Relaxed structures from a DFT study of the reaction AlI3* → AlI2* + I* on Al/Ir-terminated IrAl(110) precovered with 2.9 PF3 per nm²

They can include metastable forms and reference structures, such as a clean host or a free molecule. Learned potentials proposed many of the starting structures, and made any amorphous part.

A slab (Al32F9Ir32P3), relaxed in rev-vdW-DF2 with the first 32 atoms held:
76
Lattice="10.4141 0 0 -3.4714 9.8185 0 0 0 25" pbc="T T F"
Ir 0.868 1.227 6
Al 3.471 1.227 6
Ir 6.075 1.227 6
Al 8.678 1.227 6
Al 0 3.682 6
Ir 2.603 3.682 6
Al 5.207 3.682 6
Ir 7.81 3.682 6
Ir -0.868 6.136 6
Al 1.736 6.136 6
Ir 4.339 6.136 6
Al 6.943 6.136 6
Al -1.736 8.591 6
Ir 0.868 8.591 6
Al 3.471 8.591 6
Ir 6.075 8.591 6
Al 0 0 8.126
Ir 2.603 0 8.126
Al 5.207 0 8.126
Ir 7.81 0 8.126
Ir -0.868 2.455 8.126
Al 1.736 2.455 8.126
Ir 4.339 2.455 8.126
Al 6.943 2.455 8.126
Al -1.736 4.909 8.126
Ir 0.868 4.909 8.126
Al 3.471 4.909 8.126
Ir 6.075 4.909 8.126
Ir -2.603 7.364 8.126
Al 0 7.364 8.126
Ir 2.603 7.364 8.126
Al 5.207 7.364 8.126
Ir 0.814 1.26 10.239
Ir 6.018 1.262 10.229
Ir 7.863 3.649 10.235
Ir -0.808 6.096 10.239
Ir 4.345 6.14 10.187
Al 6.96 6.139 10.25
Ir 0.864 8.592 10.193
Al 3.469 8.594 10.235
Ir 6.073 8.591 10.191
Al 3.445 1.218 10.28
Al 8.656 1.204 10.278
Al 0.008 3.679 10.311
Ir 2.604 3.681 10.267
Al 5.222 3.704 10.274
Al 1.756 6.148 10.284
Al -1.742 8.585 10.253
Ir 6.122 4.95 12.263
Ir -2.596 7.351 12.265
Ir 2.645 7.406 12.267
Ir -0.903 9.803 12.27
Ir 4.291 9.765 12.252
Al 1.71 2.422 12.433
Al 6.913 2.456 12.381
Al 3.56 4.971 12.397
Al -0.012 7.419 12.45
Ir 9.501 2.402 12.528
Ir 4.326 2.462 12.495
Al -1.732 4.943 12.494
Ir 0.922 4.948 12.517
Al 6.927 9.738 12.468
Al 1.711 9.777 12.483
Al 5.233 7.372 12.598
P 1.245 5.37 14.633
P 9.231 2.16 14.681
P 4.34 2.377 14.665
F 8.23 1.074 15.237
F 2.721 5.486 15.207
F 0.687 6.709 15.271
F 4.881 1.084 15.397
F 2.982 2.489 15.466
F 5.162 3.436 15.488
F 8.671 3.367 15.531
F 0.038 1.773 15.597
F 0.707 4.402 15.75
